Computed values

Sr3Au2Ga4 (C2/m, No. 12) by MACE-MPA-0 (machine-learned potential) (remark: without LO-TO splitting) -> top zone-centre optical mode 153 cm⁻¹